Computed values

an extra Ti atom in amorphous W50Si20N30, relaxed from the largest voids, mean over sites by r2SCAN (remark: a learned potential made the glass) -> Bader charge of Ti (at the easiest hop's saddle) 1.41 e, Bader volume of Ti (at the easiest hop's saddle) 9.4 Å³, magnetic moment of Ti (at the easiest hop's saddle) 0 μB, distance from Ti to its nearest atom (at the easiest hop's saddle) 1.99 Å